A sodium atom occupying a hafnium lattice site (NaHf) in monoclinic hafnium oxide [P2_1/c, No. 14] (spin state with total moment 0 μB for defect charge -1 and 1 μB for defect charge -2) was studied in HISS (remark: one charge is never the lowest (negative U); such values missed their lab check), where its energy released on relaxing charge state -2 from the equilibrium geometry of charge state -1 to its own equals 4.95 eV.

Within DFT-r2SCAN, copper at an interstitial site (Cu_i) in α-quartz silica (N↑ − N↓ equivalent to 1 μB at q = +2 and 0 μB at q = +1, higher-lying local minimum at q = +1) (remark: from an extrapolated curve; such values missed their lab check) is found to have an energy released on relaxing charge state +2 from the equilibrium geometry of charge state +1 to its own of 1.07 eV and a S_HR in charge state +2, from the geometry of charge state +1 of 33.

Nitrogen at an interstitial site (N_i) in 4H-silicon carbide (N↑ − N↓ equivalent to 1 μB at q = 0 and 0 μB at q = -1, higher-lying local minimum at q = -1) was studied in DFT-HSE06 (remark: such values missed their lab check), where its energy released on relaxing charge state 0 from the equilibrium geometry of charge state -1 to its own equals 1.03 eV, its S_HR in charge state 0, from the geometry of charge state -1 equals 23, its effective phonon frequency ħΩ for charge state 0 in the 0/-1 configuration coordinate diagram equals 43 meV, its energy released on relaxing charge state -1 from the equilibrium geometry of charge state 0 to its own equals 0.72 eV, its S_HR in charge state -1, from the geometry of charge state 0 equals 13 and its effective phonon frequency ħΩ for charge state -1 in the 0/-1 configuration coordinate diagram equals 52 meV.

Within DD-r2SCAN, an indium atom occupying a gallium lattice site next to a missing nitrogen atom (InGa–VN) in α-gallium nitride (spin state with total moment 1 μB for defect charge +2 and 0 μB for defect charge +1) (remark: such values missed their lab check) is found to have an energy released on relaxing charge state +2 from the equilibrium geometry of charge state +1 to its own of 0.69 eV, a S_HR in charge state +2, from the geometry of charge state +1 of 29, an effective phonon frequency ħΩ for charge state +2 in the +2/+1 configuration coordinate diagram of 20 meV, an energy released on relaxing charge state +1 from the equilibrium geometry of charge state +2 to its own of 0.84 eV, a S_HR in charge state +1, from the geometry of charge state +2 of 31 and an effective phonon frequency ħΩ for charge state +1 in the +2/+1 configuration coordinate diagram of 24 meV.

A phosphorus atom occupying an oxygen lattice site (PO) in InGaZnO4 (IGZO) [P2/m, No. 10] (cations ordered, O site, first shell of 3 In + 1 Zn with mean distance 2.12 Å, m_tot = 0 μB at q = +7 and 1 μB at q = +6, metastable (not lowest-energy) state at q = +7) was studied in HISS (remark: it has rearranged away from the named sites; one charge is never the lowest (negative U); an unsure charge correction; from an extrapolated curve; such values missed their lab check), where its energy released on relaxing charge state +6 from the equilibrium geometry of charge state +7 to its own equals 1.63 eV.

Gold at an interstitial site (Au_i) in beta-silicon nitride (spin state with total moment 0 μB for defect charge +1 and 1 μB for defect charge 0) was studied in HISS (remark: such values missed their lab check), where its energy released on relaxing charge state +1 from the equilibrium geometry of charge state 0 to its own equals 0.97 eV, its S_HR in charge state +1, from the geometry of charge state 0 equals 14, its effective phonon frequency ħΩ for charge state +1 in the +1/0 configuration coordinate diagram equals 61 meV, its energy released on relaxing charge state 0 from the equilibrium geometry of charge state +1 to its own equals 1.04 eV, its S_HR in charge state 0, from the geometry of charge state +1 equals 15 and its effective phonon frequency ħΩ for charge state 0 in the +1/0 configuration coordinate diagram equals 61 meV.

A monovacancy (VSi) in diamond cubic silicon (spin state with total moment 0 μB for defect charge +2 and 1 μB for defect charge +1) was studied in HISS (remark: may be wrong, to judge by measurements; such values missed their lab check), where its energy released on relaxing charge state +2 from the equilibrium geometry of charge state +1 to its own equals 0.10 eV, its S_HR in charge state +2, from the geometry of charge state +1 equals 4.7, its effective phonon frequency ħΩ for charge state +2 in the +2/+1 configuration coordinate diagram equals 22 meV, its energy released on relaxing charge state +1 from the equilibrium geometry of charge state +2 to its own equals 0.10 eV, its S_HR in charge state +1, from the geometry of charge state +2 equals 4.6 and its effective phonon frequency ħΩ for charge state +1 in the +2/+1 configuration coordinate diagram equals 22 meV.